DFT results

We ran r²SCAN+rVV10 on CsLiUTe3 (Cmcm) and found that its effective density of valence states at 300 K is 1.8e+19 per cm³, its distance to the next valence band of its spin is 0.05 eV and its distance to the valence top of the other spin is 0.65 eV.

We ran r²SCAN on CsK5F6 (C2/m) and found that its electrons per atom (filled shells, Cs 5p) is 5.9, its band centre from the valence band top (filled shells, Cs 5p) is -5.01 eV, its electrons per atom (filled shells, K 3p) is 6.0, its band centre from the valence band top (filled shells, K 3p) is -9.97 eV, its electrons per atom (filled shells, F 2p) is 5.8 and its band centre from the valence band top (filled shells, F 2p) is -0.42 eV.

We ran r²SCAN on Au5InZn4 (P4/mmm, No. 123) and found that its resistivity times mean free path along worst axis is 11.6 ×10⁻¹⁶ Ω m².

We ran r²SCAN on CaPd2Bi (Fm-3m) and found that its mean Bader basin volume (Ca) is 12.5 Å³, its mean Bader basin volume (Pd) is 21.8 Å³ and its mean Bader basin volume (Bi) is 25.3 Å³.